First-principles data

| formula | space group | system | theory | remark | result |
|---|---|---|---|---|---|
| monoclinic Al1 As2 Ga3 N2 | #8 | (010) face, 7.1 Å thin film | HISS+SOC | doubtful: this k-mesh is coarse for a metal | electron affinity 3.72 eV |
| Cu1 P4 | - | (010) film, approx. thickness 7 Å, Sb instead of the outermost P | PBEsol | - | density of states within about 0.2 eV of the Fermi level 0.398 states/eV per atom |
| monoclinic S3 Sc8 Se3 Sn2 | #12 | - | PBEsol | - | transverse speed of sound in a polycrystal 3.102 km/s; elastic Debye temperature 379.7 K |
| rhombohedral Mo1 V4 | #166 | - | r2SCAN+SOC | - | density of states within about 0.2 eV of the Fermi level 1.356 states/eV per atom |
| trigonal Co5 Fe2 Ni3 | #156 | Pt dopant on a Co site (site 5 of 5), 20% Pt doping | rMS-RPBEl | - | density of states within about 0.4 eV of the Fermi level 1.037 states/eV per atom; spin polarisation near the Fermi level -66.11 %; net spin moment of the cell 14.53 μB; largest spin moment on one atom 2.641 μB |
| Cu2GeS2Te | Imm2 | (100) surface, 3.9 Å film | HSEsol | - | ionization energy 5.50 eV |
| cubic La1 Mg1 Rh4 | #216 | neutral Mg-on-La antisite defect, vs. pure elements, 24 atoms/cell | LAK | doubtful: it includes the strain energy of another functional's geometry | defect formation energy 0.83 eV |
| orthorhombic As3 Ga1 In5 P3 | #25 | - | HSE06 | - | theoretical widest gap near the Fermi level 0.868 eV; theoretical gap between filled and empty levels 0.868 eV |
| LaZrNi2Ge2 | P-3m1 | neutral Ni vacancy, 24-atom cell | HSE06 | - | density of states within about 0.4 eV of the Fermi level 0.372 states/eV per atom |
| orthorhombic Ca1 In4 Mg1 Ni2 | #38 | - | r2SCAN+rVV10 | - | density of states within about 0.2 eV of the Fermi level 0.398 states/eV per atom |
| tetragonal Fe5 Ir1 | #123 | (101) face, 10.7 Å thin film | HSE06 | - | work function 3.95 eV |
| monoclinic Mg2 S7 Se1 Zn6 | #8 | In dopant on a Zn site (site 1 of 6), 1 of 12 replaced | r2SCAN+SOC | - | substitution energy 1.85 eV |
| cubic Ag7 Pt1 | #225 | neutral N interstitial defect, Pt-rich case, periodic cell with 32 atoms | optB88-vdW | doubtful: it includes the strain energy of another functional's geometry | defect formation energy 3.03 eV |
| cubic Ba2 Ga1 Sn6 | #225 | (110) face, 7.2 Å thin film | PBEsol | - | work function 3.41 eV |
| S10 Sn2 Ti2 Zr1 | - | sheet | N12 | - | electron affinity 5.67 eV |
| Au4In5Sn3 | I-42m | - | PET-OMAD-S (machine-learned potential) | - | energy of formation -0.21 eV/atom |
| triclinic B1 Ga7 In2 N10 | #1 | - | r2SCAN | - | volume 11.5 Å³/atom |
| D022 NbPd₃ | #139 | Sr dopant on a Nb site, 1 of 9 replaced | PBEsol | - | density of states within about 0.4 eV of the Fermi level 0.491 states/eV per atom |
| orthorhombic Cd4 Hg1 S4 Se1 | #44 | (010) face, 8.3 Å thin film | optB88-vdW | - | electron affinity 4.62 eV |
| rhombohedral Hf1 S2 | #166 | sheet, layer count 1 | HSEsol | - | ionization energy 7.00 eV |
| monoclinic Al2 As1 P1 | #12 | Si dopant on a P site, 1 of 12 replaced | HSE06 | - | density of states within about 0.4 eV of the Fermi level 0.182 states/eV per atom |
| hexagonal Ag1 Al3 Ta2 | #194 | - | HSE06 | - | density of states within about 0.4 eV of the Fermi level 0.193 states/eV per atom |
| monoclinic Cs2 K2 O4 Os1 | #12 | (010) face, 9.6 Å thin film | r2SCAN+D3(BJ) | - | largest spin moment on one atom 0.959 μB |
| orthorhombic Mo3 Re1 S6 Se2 | #25 | neutral Se self-interstitial, vs. pure elements, 24 atoms/cell | r2SCAN+D3(BJ) | doubtful: the cells may differ in a second way, such as a distortion that only some of them made, so their differences needn't come from the stated change | defect formation energy 2.72 eV |
| rhombohedral Co2 Fe3 Ni2 | #160 | - | PBEsol | - | lowest optical phonon at the zone centre (negative if imaginary) 14.11 cm⁻¹ |
| orthorhombic Cr1 Mn1 O4 | #63 | Sc dopant on a Cr site, 1 of 6 replaced | r2SCAN | not the ground state | lattice constant a 5.632 Å; lattice constant b 8.136 Å; lattice constant c 6.281 Å; mean distance from the doped site to its 4 nearest neighbours 1.964 Å; change in volume per atom -1.363 % |
| tetragonal Al5 Co1 Pd4 | #123 | (101) face, 8.7 Å thin film | r2SCAN | - | density of states within about 0.2 eV of the Fermi level 0.387 states/eV per atom; spin polarisation near the Fermi level -3.14 %; largest spin moment on one atom 0.943 μB |
| WZ InAs | - | Ge dopant on an In site, 1 of 18 replaced | HSE06 | doubtful | substitution energy 1.52 eV |
| TiMo3Te8 | Pmm2 | neutral Te vacancy (site 2 of 4), 24-atom cell | r2SCAN+rVV10 | - | mean outward shift of the defect site's first shell of neighbours -0.049 Å; largest shift of a host atom 0.063 Å |
| Cs2PbSn2Te4 | C2/m | (010) surface, 6.6 Å film | HSE06 | - | theoretical band gap 1.55 eV |
| monoclinic Bi1 Br1 O2 Sr1 | #11 | (110) face, 10.8 Å thin film | HSEsol | doubtful: it includes the strain energy of another functional's geometry | surface energy 0.43 J/m2 |
| monoclinic Bi2 Rh2 Sr1 | #11 | (010) face, 9.5 Å thin film | r2SCAN | - | mean distance to the nearest neighbour 2.750 Å; distance between the film's outermost nuclei 7.664 Å; shortest distance between two atoms 2.604 Å |